First-principles data

PET-OMat-S (machine-learned potential) gives L12 NiPt3 [Pm-3m, no. 221] a longitudinal sound velocity v_l (polycrystalline) of 4.191 km/s, a transverse wave speed c_T in a polycrystalline solid of 2.015 km/s and a θ_D from the mean sound velocity of 276.4 K.
In experiments on HgS (cinnabar, P3121), the longitudinal speed of sound is 2.4 km/s and the transverse speed of sound is 1.27 km/s. In experiments on HgS (phase not stated), the Debye temperature is 152 K (calorimetric, extrapolated to 0 K). DFT-PBEsol gives beta-HgS [F-43m, no. 216] a longitudinal sound velocity v_l (polycrystalline) of 3.266 km/s, a transverse wave speed c_T in a polycrystalline solid of 1.424 km/s and a θ_D from the mean sound velocity of 162.4 K.
PET-OMAD-S (machine-learned potential) predicts that cubic ScF3 has a longitudinal sound velocity v_l (polycrystalline) of 7.572 km/s, a transverse wave speed c_T in a polycrystalline solid of 4.018 km/s and a θ_D from the mean sound velocity of 527.5 K.
MACE-MPA-0 (machine-learned potential) predicts that TiNbCo4 [F-43m] has a longitudinal sound velocity v_l (polycrystalline) of 5.960 km/s, a transverse wave speed c_T in a polycrystalline solid of 2.853 km/s and a θ_D from the mean sound velocity of 409.8 K.